Computed values

Task: estimate the LDA result for BaCaAs2(11-20) surface (P-6m2, no. 187) (d_slab = 14.2 Å) (remark: doubtful: it includes the strain energy of another functional's geometry).
Answer: surface energy per unit area 0.81 J m⁻²

Q: What does vdW-DF-cx give for Zr2NbBi(110) surface (P4/mmm, no. 123) (d_slab = 15.5 Å) (remark: doubtful: it includes the strain energy of another functional's geometry)?
A: The surface energy per unit area is 1.54 J m⁻².

Q: What does MACE-MPA-0 (machine-learned potential) give for a neutral vacant Tl site in Tl2SeBr6 (I4/m, no. 87) (relative to the pure elements, supercell of 36 atoms)?
A: The E_f is 1.71 eV.

Task: estimate the vdW-DF2 result for NiCu(100) surface (Pnma, no. 62) (d_slab = 10.5 Å).
Answer: electronic density of states near the Fermi level (within about 0.2 eV) 1.157 states/eV per atom and largest atomic spin magnetic moment 0.419 μ_B

Task: estimate the HSE06 result for LaRhGe(11-20) surface (P63/mmc, no. 194) (d_slab = 8.5 Å).
Answer: electronic density of states near the Fermi level (within about 0.2 eV) 0.402 states/eV per atom

Q: What does optPBE-vdW give for YCu2O4 (I41/a, no. 88) (remark: doubtful: it includes the strain energy of another functional's geometry)?
A: The enthalpy of formation is -1.89 eV atom⁻¹.

Task: estimate the HSE06 result for Ca2NH (Fd-3m, no. 227).
Answer: enthalpy of formation -0.81 eV atom⁻¹

Task: estimate the r²SCAN result for Sn7GeSi6C2 (Pm).
Answer: atomic volume 23.6 Å³/atom

Q: What does PBEsol+DMFT give for MnNi6Sb (P-6m2, no. 187) (remark: not the ground state)?
A: The max. long-lived d moment (PM state) is 3.643 μ_B and the maximum equal-time d-shell moment is 3.781 μ_B.

Task: estimate the SevenNet-l3i5 (machine-learned potential) result for a neutral vacant Cl site in K2PdF3Cl (Amm2, no. 38) (relative to the pure elements, supercell of 28 atoms).
Answer: E_f 1.57 eV

Q: What does HISS give for the (100) surface of Ba3Sr3Mg2 (Immm) (8.9 Å film)?
A: The computed band gap is 0.00 eV.

Q: What does PBEsol give for the (10-10) surface of Mg2MnPd3 (P-3m1) (11.4 Å film) (remark: not the ground state)?
A: The surface energy per unit area is 1.56 J m⁻².